formula  space group  method  result
monoclinic AgB2AsO6  C2/c  r²SCAN+rVV10  principal EFG component V_zz at the Ag site -9.92 ×10²¹ V/m²; silver electric field gradient (EFG) asymmetry parameter 0.90; principal EFG component V_zz at the B site 2.59 ×10²¹ V/m²; boron electric field gradient (EFG) asymmetry parameter 0.04; B quadrupolar coupling constant C_Q (absolute value) 2.54 MHz; highest NQR transition frequency for B 1.27 MHz
monoclinic Ti2K2O5  C2/m  r2SCAN meta-GGA  principal EFG component V_zz at the K site -2.46 ×10²¹ V/m²; potassium electric field gradient (EFG) asymmetry parameter 0.70; K quadrupolar coupling constant C_Q (absolute value) 3.59 MHz; highest NQR transition frequency for K 1.94 MHz; principal EFG component V_zz at the Ti site -1.80 ×10²¹ V/m²; titanium electric field gradient (EFG) asymmetry parameter 0.06
hexagonal AlNb4C2As  P-6m2  r2SCAN meta-GGA  principal EFG component V_zz at the Al site -4.36 ×10²¹ V/m²; aluminum electric field gradient (EFG) asymmetry parameter 0.00; Al quadrupolar coupling constant C_Q (absolute value) 15.4 MHz; highest NQR transition frequency for Al 4.63 MHz; principal EFG component V_zz at the C site 0.14 ×10²¹ V/m²; carbon electric field gradient (EFG) asymmetry parameter 0.00
PbCdGeO5  C2/c  r2SCAN meta-GGA  principal EFG component V_zz at the Pb site -22.8 ×10²¹ V/m²; lead electric field gradient (EFG) asymmetry parameter 0.32; principal EFG component V_zz at the Cd site 17.5 ×10²¹ V/m²; cadmium electric field gradient (EFG) asymmetry parameter 0.61; principal EFG component V_zz at the Ge site -2.99 ×10²¹ V/m²; germanium electric field gradient (EFG) asymmetry parameter 0.91
Sr2HgO2At2  C2/m  r²SCAN+rVV10  principal EFG component V_zz at the Sr site -6.96 ×10²¹ V/m²; strontium electric field gradient (EFG) asymmetry parameter 0.92; Sr quadrupolar coupling constant C_Q (absolute value) 51.3 MHz; highest NQR transition frequency for Sr 7.94 MHz; principal EFG component V_zz at the O site 12.4 ×10²¹ V/m²; oxygen electric field gradient (EFG) asymmetry parameter 0.02
monoclinic Sb2C4O5F12  C2/c  r²SCAN+rVV10  principal EFG component V_zz at the Sb site -12.2 ×10²¹ V/m²; antimony electric field gradient (EFG) asymmetry parameter 0.34; Sb quadrupolar coupling constant C_Q (absolute value) 160 MHz; highest NQR transition frequency for Sb 47.1 MHz
YZrTaN3  P21/m  r2SCAN meta-GGA  principal EFG component V_zz at the Ta site 5.96 ×10²¹ V/m²; tantalum electric field gradient (EFG) asymmetry parameter 0.85; Ta quadrupolar coupling constant C_Q (absolute value) 457 MHz; highest NQR transition frequency for Ta 90.3 MHz
orthorhombic AlRbCs2As2  Ibam  r²SCAN+rVV10  principal EFG component V_zz at the As site -9.77 ×10²¹ V/m²; arsenic electric field gradient (EFG) asymmetry parameter 0.12; As quadrupolar coupling constant C_Q (absolute value) 73.5 MHz; highest NQR transition frequency for As 36.8 MHz